NaGdTeS (R3m) was studied in r2SCAN+rVV10, where its dNN(Gd–S) equals 2.80 Å, its dNN(Na–S) equals 3.00 Å and its dNN(Gd–Te) equals 3.08 Å.
La2MgRh5B2 (P4/mbm) was studied in r2SCAN meta-GGA, where its dNN(Rh–B) equals 2.23 Å, its dNN(La–B) equals 2.83 Å and its dNN(Mg–Rh) equals 2.88 Å.